Simulation summary

calcium peroxide (Cmcm) was studied in DFT-PBEsol, where its lowest optical phonon at the zone centre (negative if imaginary) equals 27.68 cm⁻¹.
ZnCdMgTe₃ (P1) was studied in DFT-PBEsol, where its lowest optical phonon at the zone centre (negative if imaginary) equals 33.23 cm⁻¹, its mean electronic relative permittivity equals 7.623 and its long-wavelength refractive index (mean over directions) equals 2.761.
Within DFT-PBEsol, In₂Al₂AsBi₃ (P3m1) (in the unit cell of In₂Al₂AsSb₃) (remark: without LO-TO splitting) is found to have a highest zone-center phonon frequency of 354 cm⁻¹.
full-Heusler SnCo₂Mn was studied in mBEEF, where its net magnetic moment equals 1.32 μB per atom. Experiment gives it a saturation moment per atom of 1.25 μB (L2_1 Heusler, magnetic measurements).
TaWRu3 (Cmcm) was studied in MS-PBEl, where its formation energy equals -0.02 eV per atom.
Within HSE12s, L10 FePt (P4/mmm) (remark: without LO-TO splitting) is found to have a highest zone-center phonon frequency of 219 cm⁻¹.
Li₂Rb₂SeTe (P4mm) (in the unit cell of K₂Li₂SeTe) was studied in vdW-DF-cx, where its theoretical band gap equals 2.51 eV.
Zn₃YMg₂ (P4/mmm) was studied in DFT-PBEsol, where its bulk modulus equals 59 GPa.
Mo₃Ta₄ (P6/mmm) was studied in DFT-PBEsol, where its bulk modulus equals 232 GPa.
La4Se5S (P-1) was studied in DFT-PBEsol, where its volume equals 32.7 Å³ per atom.
AlSnMn (P4₂/mmc) (in the unit cell of MnGaAl) was studied in DFT-HSE06, where its theoretical band gap equals 0.00 eV.
PtTe₅ (P2/m) was studied in DFT-HSE06, where its volume equals 29.6 Å³ per atom.